{"compound": "rhombohedral bismuth telluride", "space_group": "R-3m, no. 166", "system": "2D sheet, 3 layers thick", "expt.": "Bi2Te3 (R-3m): ionisation energy 5.3 eV (photoemission threshold)", "method": "PBE", "ionization energy [eV]": 4.9}
{"compound": "rock-salt PbTe", "space_group": "Fm-3m", "system": "(110) surface, 4.6 Å film", "expt.": "PbTe (Fm-3m): ionisation energy 5 eV (photoemission threshold)", "method": "HSE06@PBE", "ionization energy [eV]": 5.1}
{"compound": "tetragonal HZO", "space_group": "I41/a, no. 88", "system": "(110) face, 7.1 Å thick film", "method": "HSE06@PBE", "ionization energy [eV]": 7.0}
{"compound": "wolframite-type magnesium tungstate", "system": "(001) face, 7.5 Å thick film", "method": "PBEsol", "ionization energy [eV]": 6.7}
{"compound": "orthorhombic AgAuTe", "space_group": "Cmcm, no. 63", "system": "(100) face, 8.8 Å thick film", "method": "PBEsol", "ionization energy [eV]": 4.9}
{"compound": "monoclinic zinc tungstate", "space_group": "P2/c, no. 13", "system": "(001) face, 7.5 Å thick film", "method": "PW91", "ionization energy [eV]": 7.4}
{"compound": "In2ScAlN4", "space_group": "Cm", "system": "(010) surface, 3.4 Å film", "method": "r2SCAN", "ionization energy [eV]": 5.1}
{"compound": "CuPt-ordered GaAlAs2", "space_group": "R3m, no. 160", "system": "(11-20) face, 12.0 Å thick film", "method": "PBE", "ionization energy [eV]": 5.0}